DFT results

intermetallic TiMn12 (space group C2/m, no. 12), neutral Mn vacancy (VMn) (14-fold site), 26-atom simulation cell, Ti-rich chemical potentials by DFT (LDA) (remark: doubtful: it includes the strain energy of another functional's geometry) → defect formation enthalpy ΔHf 3.08 eV